First-principles data

With r2SCAN on HSE06 geometries, we obtain for the complex formed by a Mg-for-B substitution and a C-for-N substitution in c-boron nitride (charge -1, spin 1/2, about C3v symmetry, nucleus: N with 3 B at 1.50 Å and 1 Mg at 1.83 Å, 3.04 Å from the atom with the most spin, mean of 3 alike) (remark: in a test radical the isotropic part was over 25% off the all-electron value) a ¹⁴N isotropic hyperfine coupling constant of 2.18 MHz and a ¹⁴N dipolar HFCC A_dip (A∥ = A_iso + 2A_dip) of 0.99 MHz.
With DD-PBE0 on HSE06 geometries, we obtain for Ca on Al's site next to Ti on Al's site in wurtzite AlN (P63mc) (charge -1, spin 1/2, about Cs symmetry, nucleus: N with 3 Al at 1.86 to 1.87 Å and 1 Ti at 2.05 Å, 2.05 Å from the atom with the most spin) a ¹⁴N isotropic hyperfine coupling constant of -2.92 MHz, a ¹⁴N dipolar HFCC A_dip (A∥ = A_iso + 2A_dip) of 1.28 MHz and a spin-up minus spin-down electron count in the atom's Voronoi cell of 0.029 electrons.
With r2SCAN on HSE06 geometries, we obtain for the complex formed by a S-for-N substitution and a Li-for-Ga substitution in wurtzite gallium nitride (P6₃mc) (charge +1, spin 1, about Cs symmetry, nucleus: N with 3 Ga at 1.94 to 1.98 Å and 1 Li at 2.12 Å, with the most spin, mean of 2 alike) (remark: in a test radical the isotropic part was over 25% off the all-electron value) a ¹⁴N isotropic hyperfine coupling constant of 23.1 MHz and a ¹⁴N dipolar HFCC A_dip (A∥ = A_iso + 2A_dip) of 16.3 MHz.
With r2SCAN on HSE06 geometries, we obtain for a Rh-for-Si substitution in β-silicon nitride (P6₃/m) (charge -1, spin 1, about C1 symmetry, nucleus: N with 2 Si at 1.66 Å and 1 Rh at 1.99 Å, 1.99 Å from the atom with the most spin) (remark: in a test radical the isotropic part was over 25% off the all-electron value) a ¹⁴N isotropic hyperfine coupling constant of 8.12 MHz and a ¹⁴N dipolar HFCC A_dip (A∥ = A_iso + 2A_dip) of 3.13 MHz.